First-principles data

KNaFeBr4 (space group P2_1) by r2SCAN+U+rVV10 → net spin moment 0.0 μB per atom
PtIn (space group P63/mmc) by DFT (r2SCAN) → Vzz(In) 8.43 ×10²¹ V/m², indium electric field gradient (EFG) asymmetry parameter 0.00, absolute value of eQV_zz/h at the indium nucleus 157 MHz, frequency of the uppermost In NQR line 26.2 MHz
Hf3TiC2As2 (space group P3m1) by DFT (r2SCAN) → imaginary part of the interband dielectric function at 3 eV 14, imaginary part of the interband dielectric function at 5 eV 10
Ti4TaAl5 (space group P4/mmm) by DFT (r2SCAN) → CIE 1976 lightness 76, a* 0.00, CIE b* 1, CIELAB chroma 1
HfZr8 (space group P6/mmm) by DFT (r2SCAN) → maximum ρλ over the transport axes 14.9 ×10⁻¹⁶ Ω m²
Sr2(Se2O5)(SeO3) (space group P-1) by DFT (r2SCAN) → CBM effective mass 2.80 m0
Pb3TcO6 (space group Cmc2_1) by hybrid DFT (HSE06) → computed minimum vertical gap between the valence and conduction bands 1.55 eV
CeBr4 (space group C2/m) by hybrid DFT (HSE06) → computed E_gap 2.0 eV
RbKTi4(PO4)6 (space group R-3) by DFT (r2SCAN) → formation energy from the elements -2.8 eV per atom
Ag2GeTeO6 (space group P-31c) by DFT (r2SCAN) → E(VB) − E(VB−1) 0.00 eV
Ag2AlBS4 (space group I-4) by hybrid DFT (HSE06) → computed minimum vertical gap between the valence and conduction bands 3.41 eV, bandgap calculated with spin–orbit coupling (SOC) 3.21 eV
C15H12N6OPbS2 (space group P-1) by r2SCAN+rVV10 → nearest-neighbour bond length d(N–H) 1.04 Å, nearest-neighbour bond length d(C–H) 1.08 Å, nearest-neighbour bond length d(C–N) 1.18 Å, nearest-neighbour bond length d(C–O) 1.24 Å, first-neighbor distance r(C–C) 1.39 Å, nearest-neighbour bond length d(C–S) 1.62 Å
Zr3Ir2PdZnGa2 (space group Amm2) by DFT (r2SCAN) → Vzz(Pd) 6.72 ×10²¹ V/m², palladium electric field gradient (EFG) asymmetry parameter 0.17, absolute value of eQV_zz/h at the palladium nucleus 107 MHz, frequency of the uppermost Pd NQR line 32.0 MHz, Vzz(Zn) 2.84 ×10²¹ V/m², zinc electric field gradient (EFG) asymmetry parameter 0.58
CsZnCrTe3 (space group P2_1/m) by r2SCAN+rVV10 → computed E_gap 0.6 eV
Sc5Au4Zn (space group P4/mmm) by DFT (r2SCAN) → mean Bader effective charge QB of Sc 1.62 e, mean Bader effective charge QB of Au -1.70 e, mean Bader effective charge QB of Zn -1.30 e
Ba3PtAu (space group C2/m) by DFT (r2SCAN) → mean Bader effective charge QB of Ba 1.10 e, mean Bader effective charge QB of Pt -1.79 e, mean Bader effective charge QB of Au -1.51 e